Simulation summary

At the PBEsol level, a neutral Ge vacancy defect (Vac_{Ge}) in Ag3GeS4 [I-42m, no. 121] (32-atom cell) shows an electronic density of states near the Fermi level (within about 0.4 eV) of 0.597 states/eV per atom.

At the r²SCAN+rVV10+SOC level, a neutral Ta-on-Ti antisite (site 2 of 3) in Ti5TaC5 [P-1] (33-atom cell) (remark: doubtful: the average over energy may be far from the value at the Fermi level itself, and can even change the other way) shows an electronic density of states near the Fermi level (within about 0.4 eV) of 0.348 states/eV per atom.

According to HISS, a (0001)-oriented surface of Mg3YCu3 [P63/m, no. 176] (10.9 Å film) has an E_vac − E_F of 3.7 eV.

At the r²SCAN+rVV10 level, a Mn substitutional on Ti (Mn_{Ti}) in TiNi3Ge2 [P63/mmc, no. 194] (1 in 6) shows an electronic density of states near the Fermi level (within about 0.4 eV) of 0.655 states/eV per atom, a spin polarisation near the Fermi level of -3.92 %, a net spin magnetic moment per cell of 4.627 μB and a maximum spin magnetic moment on a single atom of 3.985 μB.